Simulation summary

orthorhombic CaZnSi₂ (Cmcm) was studied in anisotropic Eliashberg theory in PBEsol, where its superconducting transition temperature from anisotropic Eliashberg theory equals 2.3 K.